Computed values

When a substitutional silicon impurity at the germanium site in tetragonal Sc<sub>4</sub>Ge<sub>2</sub>O (I4/mmm) (1 out of 10) is calculated with r2SCAN, the substitution energy is 0.30 eV.

We ran r²SCAN+rVV10 on Ni substituting for Pt in La2PtAuZn4 (Amm2) (1 in 4) and found that its substitution energy is 1.67 eV.